{"compound": "Cu4Al", "space_group": "P213, No. 198", "system": "(001)-plane biaxial strain: +1%", "method": "EAM (force field)", "volume [Å³/atom]": 12.8}
{"compound": "WCo2Zn", "space_group": "P4/mmm", "method": "DFT-LDA", "density of states within about 0.2 eV of the Fermi level [states/eV per atom]": 0.688, "mean Fermi velocity [10⁵ m/s]": 4.169}